Simulation summary

When W diffusing interstitially in orthorhombic dimolybdenum carbide in Pbcn (lattice constants a < c < b) is calculated with PBEsol on r2SCAN geometries (remark: not checked against measurements; a lower path may be missing), the in-plane migration barrier, (001) plane is 1.11 eV, the barrier to long-range 3D migration is 1.14 eV, the dissolution energy of W at the rate-limiting saddle point (reference: bulk tungsten) is 7.12 eV and the activation energy for migration as a true interstitial, with no stop on a host atom's site is 0.83 eV.
We ran HSE06-D3(BJ)//r2SCAN+rVV10 on the reaction O-H* + Ru(EtCp)2 → O-Ru(EtCp)* + EtCpH (Ru(EtCp)2 = bis(ethylcyclopentadienyl)ruthenium) at a full inhibitor layer of 3-hexyne (bound by hexyne + H* → C6H11*; 3.0 per nm²), less one molecule per cell, on hydroxylated monoclinic ZrO2(-111), with 4.5 bridging OH per nm² (1.33 nm² cell) (remark: not checked against measurements; the reference layer relaxed to a lower form) and found that its transition-state energy relative to the separated reactants is 1.43 eV, its reaction barrier from the adsorbed state is 2.23 eV, its change in transition-state energy on inhibition, inhibited minus uninhibited, most favourable site on each surface is 0.64 eV, its energy change of reaction from isolated reactants to adsorbed products is 1.31 eV and its overall energy change of reaction from isolated reactants to isolated products is 2.34 eV.
When titanium ad-atom on a single freestanding sheet of 2H-phase MoSe$_2$ is calculated with DFT-HSE06, the stable charge state at midgap Fermi level is 0.00 e, the most positive stable charge state is 2 e and the smallest stable q (signed) is 0.00 e.
We ran r2SCAN-D4//ωB97X-D3(BJ) on an intermediate of the gas-phase ligand exchange Rh(Me-amd)(CO)2 + AlH3 → RhH(CO)2 + AlH2(Me-amd) (singlet, with both the old and the new bonds; Me-amd: N,N'-dimethylacetamidinate) (remark: not checked against measurements) and found that its enthalpy relative to the separated reactants at 298 K is -209.9 kJ mol⁻¹.